Task: estimate the PBEsol result for randomly placed Cl atoms on N sites in cubic NZr in Fm3̄m, cubic (c = 2.9/100 per lattice site, or 6% relative to N sites only).
Answer: typical nearest-neighbour Cl–Cl separation 4.95 Å, typical distance d(Cl–N) to the closest N atom 3.19 Å, typical distance d(Cl–Zr) to the closest Zr atom 2.51 Å, typical nearest-neighbour N–N separation 3.19 Å, typical distance d(N–Zr) to the closest Zr atom 2.28 Å and typical nearest-neighbour Zr–Zr separation 3.10 Å